Formula & Symmetry & System & Theory & Remark & Result & measured \\
\hline
Cu2Fe4V6O17 & Cm & - & DFT (r2SCAN) & - & magnetic moment per atom 0.77 μ_B/atom & - \\
HfMoSi & F-43m & - & DFT (LDA) & doubtful: it includes the strain energy of another functional's geometry & ΔH_f 0.36 eV/atom & - \\
ZnCd5S5Se & P2 & -3% uniaxial strain parallel to [001] & DFT (r2SCAN) & - & cell volume per atom 24.7 Å³/atom & - \\
Nb2CSi & Pmmn & - & vdW-DF & doubtful: it includes the strain energy of another functional's geometry & ΔH_f -0.33 eV/atom & - \\
WTiO4 & Pmn21 & - & DFT (r2SCAN) & - & cell volume per atom 10.9 Å³/atom & - \\
GeHfO4 & Cmmm & - & SevenNet-0 (machine-learned potential) & - & bulk elastic modulus 207 GPa & GeHfO4 (I41/a): bulk modulus = 242 GPa \\
Ga2InN3 & I-4m2 & (001)-plane biaxial strain: +2%, cell clamped out of plane & GFN1-xTB (tight binding) & without LO-TO splitting & highest Γ-point phonon frequency 448 cm-1 & - \\
Ge2Ga2Te5 & P-3m1 & - & rev-vdW-DF2 & - & cell volume per atom 27.1 Å³/atom & - \\